{"formula": "In2 Ni2 Sr1", "case": "(001) thin film, about 10 Å thick (on the ordered crystal's own axes), with Sn for the outermost In", "xc": "HISS+SOC", "remark": "doubtful", "average DOS within approximately ±0.2 eV of the Fermi level [states/eV per atom]": 0.483}
{"formula": "Al3 Au2 Ba1(110) surface", "sg": "C2/m, monoclinic", "case": "12.5 Å film", "xc": "r2SCAN", "average DOS within approximately ±0.2 eV of the Fermi level [states/eV per atom]": 0.448}
{"formula": "Fe2 Ga3(0001) surface", "sg": "P3̄m1, trigonal", "case": "9.8 Å film", "xc": "PBEsol", "average DOS within approximately ±0.2 eV of the Fermi level [states/eV per atom]": 0.828, "spin polarization P close to the Fermi level [%]": -52.04, "maximum spin magnetic moment on a single atom [μB]": 2.106}
{"formula": "LaPdSn2", "sg": "Cmcm", "case": "(100) surface, 9.0 Å film", "xc": "HISS", "average DOS within approximately ±0.2 eV of the Fermi level [states/eV per atom]": 0.383}
{"formula": "C1 N2 Nb3", "sg": "Immm, orthorhombic", "xc": "r2SCAN", "average DOS within approximately ±0.2 eV of the Fermi level [states/eV per atom]": 0.342}
{"formula": "Fe1 Pt2", "case": "(101̄0) thin film, about 15 Å thick", "xc": "HSE06", "average DOS within approximately ±0.2 eV of the Fermi level [states/eV per atom]": 0.343, "spin polarization P close to the Fermi level [%]": -28.64, "maximum spin magnetic moment on a single atom [μB]": 3.669}
{"formula": "MgTi2Mo", "sg": "P4/mmm", "case": "(110) surface, 9.1 Å film", "xc": "r2SCAN+rVV10", "average DOS within approximately ±0.2 eV of the Fermi level [states/eV per atom]": 1.186}
{"formula": "Cu3 Ge1(100) surface", "sg": "I4/mmm, tetragonal", "case": "11.0 Å film", "xc": "r2SCAN", "remark": "doubtful", "average DOS within approximately ±0.2 eV of the Fermi level [states/eV per atom]": 0.278}
{"formula": "Ir1 Ru1(112̄0) surface", "sg": "P6̄m2, hexagonal", "case": "4.1 Å film", "xc": "PBEsol", "average DOS within approximately ±0.2 eV of the Fermi level [states/eV per atom]": 1.760}
{"formula": "Co1 Ni1", "sg": "Pnma, orthorhombic", "xc": "HSE03", "average DOS within approximately ±0.2 eV of the Fermi level [states/eV per atom]": 0.516, "spin polarization P close to the Fermi level [%]": -56.23, "maximum spin magnetic moment on a single atom [μB]": 2.140, "experiment": "Co1 Ni1 (Fm-3m): ordered moment = 1.8 μB (for Co, neutron diffraction)"}
{"formula": "La1 Ru1 Zn1(101̄0) surface", "sg": "P6̄2m, hexagonal", "case": "6.0 Å film", "xc": "r2SCAN+rVV10+SOC", "average DOS within approximately ±0.2 eV of the Fermi level [states/eV per atom]": 0.499}
{"formula": "Nb1 Sb1 Si1(100) surface", "sg": "P4/nmm, tetragonal", "case": "9.1 Å film", "xc": "TASK", "average DOS within approximately ±0.2 eV of the Fermi level [states/eV per atom]": 0.460}
{"formula": "Co4 Cu1 Sc5(110) surface", "sg": "P4/mmm, tetragonal", "case": "8.7 Å film", "xc": "HSE12s", "average DOS within approximately ±0.2 eV of the Fermi level [states/eV per atom]": 0.570}
{"formula": "Ca1 Ga2 Pt2(100) surface", "sg": "I4/mmm, tetragonal", "case": "8.2 Å film", "xc": "HSE06", "average DOS within approximately ±0.2 eV of the Fermi level [states/eV per atom]": 0.338}
{"formula": "Ga1 Mn1 Ru1 Ta1(110) surface", "sg": "F4̄3m, cubic", "case": "4.3 Å film", "xc": "PBEsol", "average DOS within approximately ±0.2 eV of the Fermi level [states/eV per atom]": 0.833, "spin polarization P close to the Fermi level [%]": -46.76, "maximum spin magnetic moment on a single atom [μB]": 2.546}
{"formula": "Cu2 Pd1 Ti2 Zn2(101̄1) surface", "sg": "R3̄m, rhombohedral", "case": "3.6 Å film", "xc": "PBEsol", "average DOS within approximately ±0.2 eV of the Fermi level [states/eV per atom]": 0.986, "spin polarization P close to the Fermi level [%]": 19.65, "maximum spin magnetic moment on a single atom [μB]": 0.438}